Calculated properties

Q: What does r²SCAN give for La2ScZr4S10 (C2/m)?
A: The compression modulus is 78 GPa.

Task: estimate the r²SCAN result for Sr4CaMgAl4N8 (C2).
Answer: shear modulus G 56 GPa and Young's modulus 142 GPa

Task: estimate the r²SCAN result for Sc3Zr7C9 (P1).
Answer: largest atom-resolved magnetic moment 0.04 Bohr magnetons, magnetisation μ_0M 0.04 T and spin polarization ratio at the Fermi energy (absolute value) 7 %

Task: estimate the r²SCAN result for Na4IrO5 (I4).
Answer: calculated band gap 0.8 eV

Task: estimate the DD-r2SCANH with spin-orbit coupling result for Ba4Mg3Al4O12 (I4/mmm).
Answer: calculated band gap 3.9 eV

Task: estimate the r²SCAN result for CsMg6Ti11Cd3ZnB30 (P31m).
Answer: formation enthalpy -0.7 eV/atom

Q: What does r2SCANh give for La8Ta6WSiO32 (P1)?
A: The formation enthalpy is -3.4 eV/atom.

Q: What does PBEsol give for a (110)-oriented ZrNbNi6 surface (Cmmm) (spin polarisation off)?
A: The surface energy is 2.3 J/m².

Q: What does r²SCAN give for He at an interstitial site (He_i) in Y4Pt2N (P4/mmm) (remark: in a cell of 14 atoms)?
A: The binding energy for single-He insertion is -1.45 eV and the V(host + one He atom) − V(host) is 5.4 Å^3.

Q: What does r²SCAN give for Ti12Co14Al33 (P4/mmm)?
A: The mean atomic volume is 14 Å³ per atom.

Q: What does r2SCAN+rVV10 give for Cu2SiTeSe2 (Cc)?
A: The D_calc is 5.52 g cm⁻³, the energy above the convex hull of competing phases is 20 meV atom⁻¹ and the cohesive energy is 3.76 eV/atom.

Task: estimate the HSE06 result for β-Y2Si2O7.
Answer: electron Fermi-surface complexity factor calculated with the HSE06 hybrid functional 1, smallest principal electron effective mass (HSE06) 0.51 m_0, HSE06 electron effective mass along the heaviest direction 0.58 m_0, HSE06 minimum direct CB1–CB2 splitting near the CBM 0.97 eV, assured electron complexity factor (HSE06) 1 and assured DOS mass m_d* for electrons from HSE06 0.54 m_0